Crystal	Case	Method	Result
rock-salt NaH	-	DFT (r2SCAN)	calculated minimum direct band gap 5.256 eV
SbAlSeTe2	sheet	hybrid DFT (HSE06)	calculated E$_{gap}$ 0.9 eV